First-principles data

We ran DD-PBE0 on HSE06 geometries on Pt on Mg's site in MgO (Fm-3m) (charge -1, spin 1/2, about D4h symmetry, nucleus: Mg with 6 O at 1.99 to 2.12 Å, 4.23 Å from the atom with the most spin, mean of 4 alike) and found that its ²⁵Mg nuclear quadrupole coupling constant is -4.81 MHz and its Voronoi atomic spin population ρ is 0.006 electrons.